First-principles data

Calculations on CdTl<sub>3</sub> (space group Pm-3m) with r2SCAN meta-GGA yield a computed band gap of 0.0 eV.
Calculations on BiCuMo<sub>2</sub>O<sub>8</sub> (space group I-4) with HSE06 hybrid DFT yield a computed band gap of 2.2 eV.
With r2SCAN meta-GGA, we obtain for CsAlSe2 (space group C2/c) a computed band gap of 3.4 eV.
Calculations on Mn<sub>2</sub>CrHf<sub>2</sub>N<sub>5</sub> (space group R3m) with HSE06+D3 yield a computed band gap of 2.3 eV.
Calculations on ThTaO4Cl (space group P21/m) with HSE06 hybrid DFT yield a computed band gap of 5.4 eV.
With r2SCAN meta-GGA, we obtain for Cs<sub>2</sub>HgNi<sub>2</sub>S<sub>4</sub> (space group Fmmm) a computed band gap of 0.7 eV.
With DD-r²SCANH with spin-orbit coupling, we obtain for K<sub>2</sub>PdSe<sub>2</sub> (space group Immm) a computed band gap of 2.0 eV.
Calculations on LuOCl (space group P4/nmm) with G0W0 with spin-orbit coupling yield a computed band gap of 7.1 eV.
With HSE06 hybrid DFT, we obtain for Na<sub>3</sub>VCl<sub>6</sub> (space group P6<sub>3</sub>/mcm) a computed band gap of 3.1 eV.
With HSE06 hybrid DFT, we obtain for Lu2HgF8 (space group C2/m) a computed band gap of 5.2 eV.
With HSE06 hybrid DFT, we obtain for Na<sub>2</sub>InSb (space group Fm-3m) a computed band gap of 0.2 eV.
Calculations on AlGeTe (space group P-3m1) with HSE06 hybrid DFT yield a computed band gap of 1.2 eV.